Calculated properties

Q: What does PBEsol+D3(BJ) give for F (C2/m) (at 4.5 GPa)?
A: The volume is 11.0 Å³/atom.

Q: What does EV93 give for ordered MgTe0.5S0.5 (#6)?
A: The calculated band gap is 2.76 eV.

Q: What does PET-OMat-S (machine-learned potential) give for PtRuScZr (#216) (biaxially strained by +2% in the (001) plane)?
A: The energy relative to the unstrained cell is 2.649 meV/atom and the mean in-plane stress, positive in tension is 1.841 GPa.

Task: estimate the PBEsol result for HfN4Ti2V (#25).
Answer: elastic Debye temperature 669.8 K

Task: estimate the HSE06 result for zinc blende Sn0.5Ge0.5 (+4.5% (001) biaxial strain, out-of-plane dimension fixed) (remark: doubtful).
Answer: calculated band gap 0.28 eV

Q: What does optB88-vdW give for AgF6NaPt (#149)?
A: The formation energy is -1.80 eV/atom.

Task: estimate the rMS-RPBEl result for B2Ni2Zr (#139).
Answer: formation energy -0.66 eV/atom

Q: What does HSE06 give for Ga2MnNi3 (#164)?
A: The density of states within about 0.2 eV of the Fermi level is 0.379 states/eV per atom, the spin polarisation near the Fermi level is -42.12 % and the largest spin moment on one atom is 4.186 μB.

Task: estimate the PET-OMat-S (machine-learned potential) result for AgTeTl (#62) (biaxially strained by +0.8% in the (001) plane).
Answer: energy relative to the unstrained cell 0.341 meV/atom and mean in-plane stress, positive in tension 0.234 GPa

Task: estimate the r²SCAN result for HgMoO4 (C2/c).
Answer: static dielectric constant 11.6

Q: What does LDA give for MoSi2Ti3 (#65)?
A: The density of states within about 0.2 eV of the Fermi level is 0.854 states/eV per atom.

Q: What does r²SCAN give for Fe4Mo (#87) (remark: doubtful)?
A: The volume is 12.4 Å³/atom.